Computed values

compound  space group  functional  calculated lowest direct bandgap [eV]
ZrTe2S6  C2/m  PBE0+SOC  1.954
HgHBr  #1  r2SCAN50  5.008